According to ωB97M(2)//PBE0-D3(BJ), the gas-phase reaction Li(NEtMe) → LiH + MeN=CHMe (remark: not checked against measurements; the saddle lies below the separated products) has a one-step enthalpic barrier at 298 K of 85.0 kJ/mol.

At the PBE0-D3(BJ) level, the gas-phase reaction Ta(tBu)Cl4 → TaHCl4 + Me2C=CH2 (remark: not checked against measurements; the saddle lies below the separated products) shows a one-step enthalpic barrier at 298 K of 87.6 kJ/mol and a Δ‡S (one step, 298 K, 1 bar) of -20 J/(mol K).

According to PBE0-D3(BJ)//ωB97M-V, the gas-phase reaction HfCl3(OiPr) → HfHCl3 + Me2CO (remark: not checked against measurements; the saddle lies below the separated products) has a one-step enthalpic barrier at 298 K of 188.7 kJ/mol.

At the CCSD(T)//PBE0-D3(BJ) level, the gas-phase reaction Ge(OMe)4 + HF → GeF(OMe)3 + MeOH (remark: not checked against measurements; the barrier from the reactants' complex may be much higher) shows a ΔH‡ (298 K), one step, relative to separated reactants of 30.0 kJ/mol.

According to r2SCAN-D4//ωB97X-D3(BJ), the gas-phase silylation MoH2Cp2 + SiH4 → MoH2(SiH3)Cp + CpH (remark: not checked against measurements; the saddle lies below the separated products; part of the path wasn't followed, so the barrier may be higher) has an activation enthalpy at 298 K relative to the separated reactants on the singlet surface of 151.2 kJ/mol.

According to PBE0-D3(BJ), the gas-phase reaction ZnH(iPr) → ZnH2 + propene (remark: not checked against measurements) has a one-step enthalpic barrier at 298 K of 179.1 kJ/mol and a Δ‡S (one step, 298 K, 1 bar) of 0 J/(mol K).

At the PBE0-D3(BJ) level, the gas-phase reaction BCl2(NHtBu) → BCl2(NH2) + Me2C=CH2 (remark: not checked against measurements) shows a one-step enthalpic barrier at 298 K of 288.3 kJ/mol and a Δ‡S (one step, 298 K, 1 bar) of 26 J/(mol K).

According to ωB97M-V//PBE0-D3(BJ), the gas-phase reaction CuCp + H2O → Cu(OH) + CpH (remark: not checked against measurements; the saddle lies below the separated products; the barrier from the reactants' complex may be much higher) has a ΔH‡ (298 K), one step, relative to separated reactants of 14.4 kJ/mol, a ΔG^‡ at 298 K, 1 bar for one step, referenced to isolated reactants of 56 kJ/mol, a ΔG^‡ at 500 K, 1 bar for one step, referenced to isolated reactants of 85 kJ/mol and a ΔG^‡ at 700 K, 1 bar for one step, referenced to isolated reactants of 113 kJ/mol.